Calculated properties

When monoclinic La2O4 in No. 12 is calculated with HSE06, the κ_lat (a axis, 300 K, HSE06 BTE) is 8.75 W/(m·K), the lattice thermal conductivity along the b axis at 300 K from the Boltzmann transport equation with HSE06 is 8.54 W/(m·K), the component of the lattice thermal conductivity tensor along c at 300 K (DFT-HSE06, BTE) is 6.11 W/(m·K), the phonon MFP at 50% of cumulative κL at 300 K from the HSE06 Boltzmann transport equation is 28.6 nm, the average lattice thermal conductivity without isotope scattering at 300 K from the Boltzmann transport equation using HSE06 is 7.89 W/(m·K) and the fraction of the scattering of heat-carrying phonons arising from four-phonon (4ph) processes in an HSE06 Boltzmann transport calculation at 300 K is 5.0 %. When tetragonal ZnSi6P2 in No. 141 is calculated with HSE06, the calculated bandgap is 0.71 eV. When Y5GeTe4 in I4/m is calculated with r2SCAN+rVV10, the theoretical density is 6.03 g/cc, the signed distance to the hull of all other phases (positive above) is 13 meV/atom, the cohesive energy is 5.12 eV per atom and the N(EF) is 0.46 per eV per atom. We ran r2SCAN+rVV10 on LuBiB15C11N15H26Te3 in P1 and found that its mean atomic volume is 10.2 Å^3/atom. When tetragonal MnMgSe2 in No. 115 (temperature: 300) is calculated with HSE06 (remark: without scattering by spins), the maximum directional lattice thermal conductivity κ_lat at T = 300 K (BTE with HSE06 force constants) is 15.63 W/(m·K), the average lattice thermal conductivity without isotope scattering at 300 K from the Boltzmann transport equation using HSE06 is 15.81 W/(m·K), the κ_lat (a axis, 300 K, HSE06 BTE) is 15.22 W/(m·K), the lattice thermal conductivity along the b axis at 300 K from the Boltzmann transport equation with HSE06 is 15.22 W/(m·K) and the component of the lattice thermal conductivity tensor along c at 300 K (DFT-HSE06, BTE) is 15.63 W/(m·K). We ran r2SCANh on orthorhombic SrBeC2N4 in No. 68 and found that its calculated bandgap is 4.86 eV. We ran Boltzmann equation in PET-MAD, on a structure that the potential relaxed and DFT didn't on monoclinic AlGaO3 in No. 12 (temperature: 300, grain: 20) and found that its off-diagonal share of the lattice thermal conductivity at 300 K in an MLIP-based BTE calculation is 1.26 %, its four-phonon scattering fraction for heat-carrying phonons at 300 K (BTE, MLIP) is 3.2 %, its thermal-conductivity-weighted median phonon mean free path at 300 K from the BTE with a machine-learning interatomic potential is 62.3 nm, its MLIP lattice thermal conductivity in the a direction at 300 K from the phonon BTE is 18.36 W/(m·K), its κL along b at 300 K (BTE, MLIP) is 33.75 W/(m·K) and its lattice thermal conductivity along the c axis at 300 K (BTE, MLIP) is 22.14 W/(m·K). When cubic Cu3CaO4 in No. 223 is calculated with r2SCAN+U with independent particles and r2SCAN+U's gap, at long wavelengths, the independent-particle birefringence Δn in the long-wavelength limit is 0.114 and the zero-frequency IPA refractive index n(0) is 2.74.